crystal & system & theory & remark & ²H quadrupole coupling C_Q (eQV_zz/h) [MHz] & EFG tensor asymmetry \\
\hline
glassy InGaZnO$_4$ & H atom (neighbours Zn at 1.62 Å (which has 3 O), In at 1.91 Å (4 O); nearest O at 2.45 and 2.58 Å) at an O vacancy holding one H (charge -1; as H on metal; the missing O was bonded to 1 In, 1 Ga and 1 Zn; nearest metals Ga at 1.4 Å, In at 1.7 Å, Zn at 2.2 Å, Zn at 3.3 Å and In at 3.5 Å) & r²SCAN & such values missed their lab check, which had only other elements; a learned potential made the glass; metals trap two of the electrons, and in HSE06 such forms are almost never as stable as charge +1 & 0.093 & 0.02 \\